Simulation summary

According to HSE, ScGeO2N (space group No. 12) has a computed minimum direct band gap of 4.79 eV, a mass per unit volume of 4.51 g/cm3 and an E_compound − E_competing phases of 148 meV per atom.

At the rev-vdW-DF2 level, PbSbO2Br (space group I4mm) shows a mass per unit volume of 7.41 g/cm3 and an E_compound − E_competing phases of 55 meV per atom.

At the HSE level, α-AlNaH4 shows a computed minimum direct band gap of 5.99 eV.

At the r2SCAN+D4 level, 1T-HfS2 (space group P-3m1) shows an interlayer slip barrier per unit area of 1.65 meV/Å^2 and a barrier height for layer gliding (at the higher-barrier gap where there are two) of 1.65 meV/Å^2.

At the r2SCAN+rVV10 level, multilayer Ti2CO2 MXene shows a total magnetic moment per atom of 0.00 μ_B/atom.

According to r2SCAN, diamond (111) terminated with 2/3 N and 1/3 Cl under −2% strain has an ionization potential of 6.54 eV and a vacuum level relative to the conduction band minimum of 2.15 eV.

According to HSE, CaAs2O6 (space group No. 162) has a computed minimum direct band gap of 6.09 eV.

According to NEVPT2, InAlTeO6 (space group P312) has an energy of the ⁴T2 crystal-field band of trivalent chromium of 1.47 eV and a position of the Cr³⁺ ⁴T_1(⁴F) absorption band of 2.34 eV.

According to r²SCAN, rutile-type SiO2 has a hole self-trapping energy of 0.03 eV and a position of the hole polaron level relative to the valence band edge of 0.91 eV.

According to HSE, SnCaSr (space group No. 62) has a computed minimum direct band gap of 0.67 eV.

According to r2SCAN+D4, 1T-ZrTe2 (space group P-3m1) has a mass per unit volume of 6.08 g/cm3, an E_compound − E_competing phases of -78 meV per atom and a DOS at EF of 0.17 per eV per atom. When it is measured, the density is 6.38 g/cm³.

At the r2SCAN+rVV10 level, Ba2Mg(O2)3 (space group C2/c) shows a mass per unit volume of 5.20 g/cm3 and an atomization energy per atom of 4.57 eV/atom.

At the r²SCAN level, eta-Hf3N2 (space group No. 166) shows an average surface energy γ_avg of the Wulff particle of 1.86 J m⁻², a dominant facet family's share of the equilibrium crystal shape (ECS) area of 92 %, a flatness of the minimum-surface-energy crystal shape of 1, a particle elongation (Gibbs–Wulff construction) of 1.12, an equilibrium morphology sphericity of 0.83 and a formation energy of a 5-nanometer particle of -1.376 eV/atom.

According to r2SCAN, nitrogen-doped ZnO with a dopant concentration of 10^18.3 cm⁻³, grown at 700 °C with anion share 0.9 and a hydrogen partial pressure of 10^−0.5 bar (remark: hydrogen from H2 or its compound with the anion, whichever gives it the lower chemical potential) has a Fermi energy at 300 K of 1.17 eV, an acceptor ionization energy EA of 0.627 eV and a chemical potential excess over saturation of 2.17 eV.

According to GGA-PBEsol, Ru3Co3CaP4 (space group No. 187) has a volume of 12.6 Å³/atom.

At the r²SCAN level, V3B4 (space group Immm) shows a computed VBM–CBM gap of 0.00 eV.

According to r²SCAN, BaPoO3 (space group R-3) has a ΔEf of -1.93 eV/atom.

According to r²SCAN, GaSbO4 (space group No. 109) has a volume of 10.8 Å³/atom.

According to r2SCAN+rVV10, the (331) face of Al2PtLi (space group No. 225) has a specific surface energy of 1.52 J m⁻².

At the r2SCAN+rVV10 level, Ni4LaSr (space group No. 216) shows a mass per unit volume of 7.94 g/cm3, an E_compound − E_competing phases of 116 meV per atom, an atomization energy per atom of 4.39 eV/atom and a DOS at EF of 0.84 per eV per atom.

According to HSE, 4H-ZnS has a computed VBM–CBM gap of 3.47 eV. Experimentally, it has a band gap of 3.85 eV (4H).

At the r2SCAN+rVV10 level, the (100) surface of KAsO2 (space group Pbcm) shows an ionization potential (semilocal DFT) of 5.87 eV and a semi-local DFT electron affinity (EA) of 1.75 eV.

According to r²SCAN, Mg2Zr3As5 (space group C2/m) has a ΔEf of -1.04 eV/atom.

According to r²SCAN, Cu5Sr (space group No. 63) has a computed VBM–CBM gap of 0.00 eV.